Simulation summary

ZrCu2Hg (#225), on the lattice of ZrCu2Zn; PBEsol+SOC (remark: without LO-TO splitting); highest optical phonon frequency at Γ 238 cm-1
GaSH (#1); PBEsol+D3(BJ); calculated bandgap 2.08 eV
Cd2Zn3Al (#166); N12; atomic volume 17.7 Å3/atom
RbAg2AuS2 (#12), +0.8% biaxial strain in the (010) plane; PBEsol (remark: without LO-TO splitting); highest optical phonon frequency at Γ 354 cm-1
YCuInAl4 (P4/mmm); r2SCAN; atomic volume 18.8 Å3/atom
CaAlGa3O7 (#1), +1% uniaxial strain along [010]; PBEsol; lowest q = 0 optical phonon frequency ν_opt (minus sign if imaginary) 80.71 cm-1
Ba2LaRuO6 (#148), +1.5% biaxial strain in the (0001) plane, other dimensions held; r2SCAN (remark: not the ground state); magnetic moment 0.30 Bohr magnetons per atom
LaZnSn2 (P4/nmm); r2SCAN; lowest q = 0 optical phonon frequency ν_opt (minus sign if imaginary) 49.42 cm-1
ilmenite CdSnO3, +0.75% uniaxial strain along [11-20]; GW (G0W0 from PBE); calculated minimum direct band gap 2.377 eV [expt.: unstrained CdSnO3 (ilmenite, R-3): band gap 3.07 eV]
YAlO3 (#74), -1% uniaxial strain along [100]; HSE06; calculated minimum direct band gap 6.007 eV
PdAu2InSb2 (#115); HSE06 (remark: doubtful: it includes the strain energy of another functional's geometry); ΔE_f -0.09 eV per atom
Sc3AlO6 (P-3m1); SevenNet-l3i5 (machine-learned potential); B_0 157 GPa
Mg2Cd3ZnS6 (P-4m2); PET-MAD-S 1.6 (machine-learned potential); B_0 62 GPa
ThOsH6 (#166); PBEsol; C33 153.5 GPa; C44 54.94 GPa; VRH Poisson's ratio 0.255; longitudinal acoustic velocity (polycrystalline average) 4.306 km/s; v_t (polycrystal) 2.469 km/s; Θ_D (elastic) 403.0 K
CsZnAs (#194); PBEsol (remark: without LO-TO splitting); highest optical phonon frequency at Γ 233 cm-1
SnCdSeTe (Pmn21), on the lattice of SnGeSeTe; HSE06; calculated bandgap 1.16 eV